Simulation summary

At the r2SCAN meta-GGA level, akimotoite (magnesium metasilicate) shows an electron density of states mass of 0.41 m_e, an effective density of conduction states at 300 K of 6.5e+18 per cm³, a distance to the next conduction band of 3.42 eV, a hole mass of 4.1 m_e, a hole density of states mass of 12 m_e and an effective density of valence states at 300 K of 1.1e+21 per cm³.
According to r2SCAN meta-GGA, Ba3Nb4O12 in Im-3m has a colour CIELAB (L*) of 22, a colour CIELAB (a*) of -5, a colour CIELAB (b*) of -23 and a colour CIELAB (C*) of 23.
At the HSE06 hybrid DFT level, CsYbSe2 in P63/mmc shows a calculated least direct gap of 1.71 eV.
At the HSE06 hybrid DFT level, C18H14N2O3 in P-1, #2 shows a calculated least direct gap of 3.48 eV and a calculated band gap with spin-orbit coupling of 3.47 eV.